Computed values

| crystal | space group | method | average of the 4 shortest interatomic distances from the Se site [angstrom] |
|---|---|---|---|
| Cd2MnZnSe4 | Cm, no. 8 | PBE | 2.605 |